{"compound": "FeAuNi", "space_group": "I4mm", "method": "MN15-L", "magnetization M [μ_B/atom]": 1.29}
{"compound": "MnPtH6", "space_group": "R-3", "method": "r2SCAN+rVV10", "magnetization M [μ_B/atom]": 0.00}
{"compound": "FeCo3Pt2", "space_group": "P2/m", "method": "BLYP+SOC", "magnetization M [μ_B/atom]": 1.36}
{"compound": "ZrVO4", "space_group": "Pc", "method": "MVS", "magnetization M [μ_B/atom]": 0.17}
{"compound": "Na2V2Br5Cl", "space_group": "Amm2", "method": "HSE06", "remark": "not the ground state; doubtful: two programs disagree under PBEsol", "magnetization M [μ_B/atom]": 0.60}
{"compound": "Mg2Sc2MoWO8", "space_group": "C2/m", "system": "uniaxial strain ε = +0.75% along [010]", "method": "r2SCAN+D3(BJ)-ATM", "remark": "not the ground state", "magnetization M [μ_B/atom]": 0.00}
{"compound": "MoFe2ScN", "space_group": "P4/mmm", "method": "r2SCAN+SOC", "magnetization M [μ_B/atom]": 0.00}
{"compound": "Fe3Pt2Pd", "space_group": "P4/mmm", "method": "PBEsol", "magnetization M [μ_B/atom]": 1.62}
{"compound": "LaBiFeAlO6", "space_group": "R3", "method": "PBEsol+SOC", "remark": "not the ground state", "magnetization M [μ_B/atom]": 0.50}
{"compound": "NaEuS2", "space_group": "R-3m", "method": "PBEsol", "magnetization M [μ_B/atom]": 1.50}
{"compound": "V2SSeTe2", "space_group": "R3m", "system": "at the lattice parameters of Zr2SSeTe2", "method": "rVV10", "magnetization M [μ_B/atom]": 0.34}
{"compound": "Fe3GaPb2", "space_group": "P6/mmm", "method": "HSE12", "magnetization M [μ_B/atom]": 0.00}